Al2Ga2SbAs3 [Pmm2] (+0.75% biaxial strain in the (001) plane) was studied in DFT-PBEsol, where its average volume per atom equals 24.4 Å³/atom.
Within MS1, Ti3AuN [No. 221] is found to have a density of electronic states g(E) within roughly 0.2 eV on either side of the Fermi level of 0.717 states/eV per atom, a DOS spin polarization near EF of 56.94 % and a largest single-site spin moment (m_max) of 0.293 μB.
Sr2Au3Ge [No. 166] was studied in hybrid DFT (HSE06) (remark: without LO-TO splitting), where its maximum zone-center phonon frequency (no LO-TO splitting) equals 144 1/cm.
Sc3GeO [No. 221] (cell parameters taken from Sc3SnO) was studied in hybrid DFT (HSE06), where its density of electronic states g(E) within roughly 0.2 eV on either side of the Fermi level equals 0.881 states/eV per atom.
PbZnS2 [No. 166] was studied in DFT (r2SCAN), where its average volume per atom equals 21.0 Å³/atom.
Zr2GaN [No. 194] was studied in DFT (r2SCAN), where its average volume per atom equals 16.1 Å³/atom.
PtZnSi [No. 129] was studied in optB86b-vdW, where its calculated band gap equals 0.00 eV.
HfHgSe2 [R-3m] was studied in vdW-DF3-opt1, where its average volume per atom equals 28.8 Å³/atom.